First-principles data

rSCAN run on hexagonal calcium hydride (remark: doubtful: it includes the strain energy of another functional's geometry) finished: energy difference ΔE with respect to the Pnma phase = 60.53 meV/atom
PBEsol run on BaH2 in Fm-3m finished: energy difference ΔE with respect to the Pnma phase = 53.84 meV/atom